DFT results

r2SCAN ΔSCF on r2SCAN+rVV10 geometries run on pristine copper (111) substrate, surface Cu atom (bonded to 9 Cu, and to O of the adsorbate; 0.2 Å above the adsorbate-free surface's top heavy atom) beside intact adsorbed AlMe2(OiPr), at a coverage of 0.67/nm² (remark: its lab check passed, but had no case like this) finished: Cu 2p3/2 core-level binding energy relative to EF (calibrated against one experimental peak) = 932.44 eV, Cu 2p3/2 binding energy shift relative to the substrate peak = -0.37 eV, Cu 2p3/2 core-level shift excluding final-state screening, relative to the same line of the substrate = -0.26 eV, final-state component of the Cu 2p3/2 CLS (referenced to the substrate line) = -0.11 eV